DFT results

AlInSeTe2, sheet by RPBE (remark: doubtful) → WF 5.19 eV